Computed values

When the point defect H(O) in modified-fluorite RuO2 (1 in 16) is calculated with SevenNet-0 (machine-learned potential), the ΔE_sub is 2.7 eV.
We ran PET-MAD-S 1.6 (machine-learned potential) on the point defect Bi(Cu) in tetragonal CuCo2S4 [I41/amd, no. 141] (1 in 4) and found that its ΔE_sub is 1.7 eV.
We ran WC on the point defect Ta(Mo) (site 1 of 3) in orthorhombic WMo3Se8 [Pmm2, no. 25] (1 in 6) (remark: doubtful: it includes the strain energy of another functional's geometry) and found that its ΔE_sub is -0.3 eV.
We ran DFT (PBE) on the point defect Nb(Ta) in tetragonal Ti2TaAl5 [P4/mmm, no. 123] (1 in 4) (remark: doubtful: it includes the strain energy of another functional's geometry) and found that its ΔE_sub is -0.3 eV.
We ran r2SCAN+D4+SOC on the point defect Si(Ga) in orthorhombic In5Ga2AlSb8 [Amm2, no. 38] (1 in 4) (remark: doubtful: it includes the strain energy of another functional's geometry) and found that its ΔE_sub is 1.4 eV.
When the point defect Fe(Ga) (site 2 of 2) in rhombohedral In2Ga2As3Sb [R3m, no. 160] (1 in 8) is calculated with DFT (PBEsol) (remark: doubtful), the ΔE_sub is 1.8 eV.
We ran r2SCAN+rVV10 on the point defect Cd(Ga) (site 1 of 3) in monoclinic In2Ga3AlAs6 [Pm, no. 6] (1 in 6) (remark: doubtful: it includes the strain energy of another functional's geometry) and found that its ΔE_sub is 1.2 eV.
When the point defect Fe(Cr) in cubic CrTe [Fm-3m, no. 225] (1 in 16) is calculated with MACE-MPA-0 (machine-learned potential), the ΔE_sub is 0.7 eV.
We ran DFT (PBEsol) on Hf substituting for Ta in TiTaAl2 [Pmmm] (1 in 8) and found that its ΔE_sub is -0.1 eV.
We ran DFT (PBEsol) on H substituting for O in alpha-quartz SiO2 [P3121] (1 in 18) (remark: doubtful) and found that its ΔE_sub is 6.6 eV.
We ran DFT (PBEsol) on the point defect Si(Sb) in tetragonal In4P2AsSb [P-42m, no. 111] (1 in 4) (remark: doubtful) and found that its ΔE_sub is 0.9 eV.
When In substituting for Ca in Lu2CaS4 [I41/amd] (1 in 4) is calculated with DFT (PBE), the ΔE_sub is 3.5 eV.
We ran DFT (PBE) on the point defect Mo(Ta) in hexagonal TaNb3N4 [P-6m2, no. 187] (1 in 4) and found that its ΔE_sub is 1.3 eV.
We ran r2SCAN meta-GGA on In substituting for Pb in ScPb2TaO6 [Amm2] (1 in 6) and found that its ΔE_sub is 1.1 eV.
We ran DFT (PBEsol) on the point defect O(N) (next to 6 Hf) in cubic Hf3ZrN4 [Pm-3m, no. 221] (1 in 16) and found that its ΔE_sub is -0.9 eV.
When the point defect Re(Os) in cubic SrCaOsH6 [F-43m, no. 216] (1 in 4) is calculated with r2SCAN meta-GGA, the ΔE_sub is 2.2 eV.
When the point defect Sn(As) (site 4 of 5) in rhombohedral Al7P2As5 [R3m, no. 160] (1 in 15) is calculated with PBE+D3(BJ) (remark: doubtful: it includes the strain energy of another functional's geometry), the ΔE_sub is 2.5 eV.
We ran MACE-MPA-0 (machine-learned potential) on the point defect C(N) (site 1 of 2) in orthorhombic Sc2InN3 [Immm, no. 71] (1 in 15) and found that its ΔE_sub is 2.9 eV.
When Se substituting for Te (3-fold site) in In3Te4 [R-3m] (1 in 16) is calculated with r2SCAN+D3(BJ), the ΔE_sub is -0.4 eV.
We ran MACE-MPA-0 (machine-learned potential) on the point defect Ge(Ga) (next to 3 As and 1 Sb) in trigonal In2GaSbAs2 [P3m1, no. 156] (1 in 6) and found that its ΔE_sub is 0.9 eV.
We ran RPBE on the point defect Au(Hg) (site 1 of 3) in monoclinic Cd3Hg3STe5 [Cm, no. 8] (1 in 9) (remark: doubtful: it includes the strain energy of another functional's geometry) and found that its ΔE_sub is 1.4 eV.
We ran SevenNet-l3i5 (machine-learned potential) on the point defect W(Nb) in hexagonal TaNb2CN2 [P-6m2, no. 187] (1 in 8) and found that its ΔE_sub is 1.1 eV.
When K substituting for Ba in BaPtP [P213] (1 in 8) is calculated with DFT (PBE), the ΔE_sub is 1.3 eV.
When the point defect Cl(S) in cubic ZrOS [P213, no. 198] (1 in 8) is calculated with WC (remark: doubtful: it includes the strain energy of another functional's geometry), the ΔE_sub is 0.6 eV.